[r²SCAN] Nb6WPd (I4/mmm): N(E) within ~0.4 eV of E_F = 0.809 states/eV per atom
[r²SCAN] Pb5Sn2Se2Te5 (Cm) (remark: doubtful: the cell may not be fully relaxed): lattice constant c = 25.93 angstrom
[vdW-DF-C09] monoclinic In3AsSb2 (#8), Te replacing Sb (next to 5 In and 1 Sb), 1 in every 8 substituted: N(E) within ~0.4 eV of E_F = 0.360 states/eV per atom
[r²SCAN] Sr4PbS5 (I4/mmm): formation energy = -2.13 eV atom⁻¹
[GGA-PBEsol] Gd2Sn2O7 (Fd-3m), Sr substituting for Gd, 1 in 8: lattice parameter a = 10.48 angstrom, average bond length at the dopant site (8 nearest neighbors) = 2.567 angstrom, relative change in volume per atom = 0.872 %
[LDA] rhombohedral ZnAlSbTe (#160): directionally averaged hole effective mass (harmonic mean) = 0.169 m_0
[r²SCAN] monoclinic In5Al3Sb8 (#6): lattice parameter a = 7.846 angstrom, b lattice parameter = 4.535 angstrom, lattice constant c = 15.04 angstrom
[HSE] tetragonal CrZn6 (#139): N(E) within ~0.4 eV of E_F = 0.271 states/eV per atom, maximum spin magnetic moment on a single atom = 3.385 μ_B